## magnesium aluminum selenide (MgAl2Se4) in Fd-3m
r2SCAN results
ΔEf: -1.1 eV per atom

## barium bismuth iron oxide (Ba2BiFeO6) in Fm-3m
r2SCAN+U results
density ρ: 7.47 g/cm3
energy above the lowest-energy combination of other phases: -25 meV/atom